At the HSE06 on r2SCAN geometries level, an H atom (of a hydroxyl; nearest O at 0.977 and 1.99 Å; its O has Zn at 2.03 Å (which has 5 O), In at 2.14 Å (3 O)) at interstitial H (charge -1; as a hydroxyl; nearest metals Zn at 2.5 Å, Ga at 2.5 Å, In at 2.6 Å, In at 2.7 Å and Zn at 3.0 Å) in amorphous InGaZnO4 of low density (5.24 g/cm³) (remark: such values missed their lab check, which had only other elements; a learned potential made the glass; metals trap two of the electrons, and in HSE06 such forms are almost never as stable as charge +1; includes a lasting rearrangement of the glass) shows an electric quadrupole coupling constant C_Q of the ²H nucleus of 0.261 MHz and a η (EFG) of 0.01. According to transition-state theory on optB88-vdW//r2SCAN+rVV10, the reaction HfCl4 → HfCl3* + Cl* at a full inhibitor layer of benzaldehyde (bound by benzaldehyde → C7H5O* + ½ H2; 2.5 per nm²) on bare Ru(0001) (1.57 nm² cell, gas at 10 Pa) (remark: not checked against measurements; the inhibitors move aside, over an unknown barrier; the product can fall back, so it assumes a further step that takes 1 s; with estimated vibrations) has a lg(r_net / s⁻¹) per site, competing pathways excluded, T = 150 °C of -4.7, a lg(r_net / s⁻¹) per site, competing pathways excluded, T = 250 °C of -5.9 and a lg(r_net / s⁻¹) per site, competing pathways excluded, T = 350 °C of -7.0. At the r2SCAN on r2SCAN+rVV10 geometries level, a surface Ti atom (bonded to 6 N; 2.3 Å below the surface's top heavy atom; one of 12 alike) of bare TiN(111), ending in Ti shows an atoms-in-molecules (AIM) charge on Ti in the ground state of 1.77 e and a Q_Bader of Ti (final state, incl. core-hole charge) of 1.41 e. At the r²SCAN level, an In atom (bonded to 6 O; 2.56 Å from the defect) at interstitial H (charge +1; as a hydroxyl; nearest metals Ga at 2.4 Å, In at 2.5 Å, Zn at 2.6 Å, In at 2.6 Å and Zn at 3.0 Å) in amorphous indium gallium zinc oxide with an atomic ratio of In:Ga:Zn = 2:1:1 (remark: not checked against measurements; a learned potential made the glass; without the cell's charged background, about 0.2 eV higher per unit of positive charge; with the core hole its sign may differ) shows an initial-state In 1s core-level binding energy shift relative to the In average in the defect-free film of 0.13 eV and an In 1s BE shift (initial state only, same atom, defective minus pristine) of 0.07 eV. At the r2SCAN+rVV10 level, initially bare α-quartz SiO2(0001), closed by siloxane bridges, after adsorbing 2.8 HCl per nm² (1.44 nm² cell) (remark: a rebuilt layer, which a real surface needn't reach) shows a mean Bader charge before modification of surface Si bonded to 1 Cl of the added atoms of 3.35 e, a mean atoms-in-molecules (AIM) Bader charge after the modification for surface Si having 1 added Cl in its coordination shell of 3.30 e, an initial mean bond distance to back-bonded O neighbours, intact bonds, for surface Si that takes up 1 added Cl of 1.607 Å and a mean d(Si–O) of intact back bonds, post-modification, surface Si with 1 added Cl of 1.610 Å. At the RPBE//rev-vdW-DF2 level, the splitting of surface-bound C2H2 into 2 surface-bound CH fragments on the (111) face of rhodium already carrying 3.0 CHC per square nanometer (slab cell with a surface area of 1.01 nm²) (remark: not checked against measurements) shows a reaction energy at infinite separation of the adsorbed species of -0.59 eV. At the DD-r2SCAN level, a Mn-on-Hf substitution (Mn_Hf) in baddeleyite-type HfO2 (spin magnetic moments of 4 and 5 μB in charge states -1 and -2, respectively) (remark: other motions may carry the capture; the host also self-traps holes; such barriers missed their lab check, and real ones can be far lower) shows a nonradiative hole capture barrier in the Marcus approximation, charge state -2 before capture of 0.42 eV. At the ωB97X-D3(BJ) level, gaseous PbH2⁻ (doublet, anion of: lead dihydride) shows a r(Pb-H) (center to ligand) of 1.872 Å and a H–Pb–H angle of 91 deg.